First-principles data

- HCOOH* dissociation to HCOO* + H* on CH$_2$CHCH$_2$/Ru(0001) with 2.9 CH$_2$CHCH$_2$ species/nm², slab cell with a surface area of 1.02 nm²: rev-vdW-DF2 O-H bond length in the transition state (breaking bond) 1.32 Å, absolute value of the transition-state imaginary frequency, frozen slab 1039 cm⁻¹, net atomic Bader charges summed over the adsorbate in the transition state -0.42 e